Simulation summary

Task: estimate the r²SCAN+rVV10 result for P21/m MoTe2(001) on I4/mmm Ba2ZnN2(101) (remark: this method failed a lab check: work of separation).
Answer: work of interfacial separation 0.562 J/m^2